According to r2SCAN+rVV10, perovskite-phase SrZrO3 with 1 gallium substituted for zirconium and 1 hydrogen interstitial for every 8 formula units (lowest-energy configuration found, zero stress, space group P1) (remark: not checked against measurements) has an average Sr bond length of 2.673 Å, a smallest nearest-neighbor distance around Sr of 2.477 Å, an ECoN(Sr) of 8, a largest strontium shift from the ideal position of 0.28 Å, an average Zr bond length of 2.093 Å and a smallest nearest-neighbor distance around Zr of 1.998 Å.